DFT results

| formula | space group | case | theory | result | observed |
|---|---|---|---|---|---|
| hafnium titanate (HfTiO4) | Pmma | niobium substituting for titanium, 1 in 4 | r2SCAN | lattice constant a 3.925 Å; lattice constant b 3.907 Å; lattice constant c 10.08 Å; mean distance from the doped site to its 6 nearest neighbours 2.000 Å; change in volume per atom 1.827 % | - |
| Pb3CdRh2 | Fmm2 | - | PBE | lattice constant a 5.863 Å; lattice constant b 9.596 Å; lattice constant c 9.412 Å; density 11.79 g/cm³; mean distance to the nearest neighbour 2.879 Å; mean distance from Pb to its 15 nearest neighbours 3.360 Å | - |
| AlGaN2 | P3m1 | manganese substituting for aluminum (site 1 of 2), 1 in 8 | PBE | lattice constant a 3.183 Å; lattice constant c 10.29 Å; mean distance from the doped site to its 4 nearest neighbours 1.984 Å; change in volume per atom 0.785 % | - |
| AlGa3In2N6 | P3m1 | titanium substituting for aluminum, 1 in 4 | PBE | lattice constant a 3.333 Å; lattice constant c 16.34 Å; mean distance from the doped site to its 4 nearest neighbours 1.990 Å; change in volume per atom 1.095 % | - |
| cinnabar-type mercury selenide | - | - | PBEsol | lattice constant a 4.261 Å; lattice constant c 9.673 Å; density 9.155 g/cm³; mean distance to the nearest neighbour 2.537 Å; shortest distance between two atoms 2.537 Å | HgSe (F-43m): density 8.25 g/cm³ (300 K) |
| B1 silver bromide | - | tellurium substituting for bromine, 1 in 16 | PBEsol | lattice constant a 5.696 Å; mean distance from the doped site to its 6 nearest neighbours 2.747 Å; change in volume per atom 1.152 % | - |
| AlGa5N6 | P3m1 | germanium substituting for gallium (site 5 of 5), 1 in 20 | r2SCAN | lattice constant a 3.176 Å; lattice constant c 15.52 Å; mean distance from the doped site to its 4 nearest neighbours 1.909 Å; change in volume per atom 0.758 % | - |
| BiRh2Zr2Sb | R3m | selenium substituting for bismuth, 1 in 4 | PBE | lattice constant a 4.494 Å; lattice constant c 22.05 Å; mean distance from the doped site to its 4 nearest neighbours 2.720 Å; change in volume per atom -1.173 % | - |